[rev-vdW-DF2] the reaction HCHO* → HCO* + H* on Ru(0001) precovered with 11.8 F per nm², 1.02 nm² cell (remark: this method missed its lab check on clean surfaces' barriers; the barrier may be far too high, as the path may not begin at the reactant's lowest pose): ETS − EIS, with the adsorbed reactant as initial state = 1.10 eV, transition-state energy relative to the separately adsorbed products = 0.26 eV, ΔEa,app (covered − clean), with gas-phase reference states = 1.17 eV
[RPBE//rev-vdW-DF2] the reaction HCOOH* → HCOO* + H* on Ir(111) precovered with 2.9 CH2CHCH2 per nm², 1.03 nm² cell (remark: the reactant is unbound in this method, so this means little): ETS − EIS, with the adsorbed reactant as initial state = 0.21 eV
[rev-vdW-DF2] CH₃OH* → CH₃O* + H* on Rh(111) precovered with 3.0 PF₃/nm², in-plane cell area 1.01 nm² (remark: this method missed its lab check on clean surfaces' barriers): ETS − EIS, with the adsorbed reactant as initial state = 0.89 eV, transition-state energy relative to the separately adsorbed products = 1.00 eV, ΔEa,app (covered − clean), with gas-phase reference states = -0.04 eV
[r2SCAN+rVV10//rev-vdW-DF2] HCOOH* dissociation into COOH* + H* on the Mo(321) surface at an acac coverage of 1.8 nm⁻², 1.67 nm² cell, acac: acetylacetonate (remark: the same calculation in rev-vdW-DF2 missed its lab check on clean surfaces' barriers; the layer has a lower arrangement that the search missed): ETS − EIS, with the adsorbed reactant as initial state = 0.23 eV, transition-state energy relative to the separately adsorbed products = 1.18 eV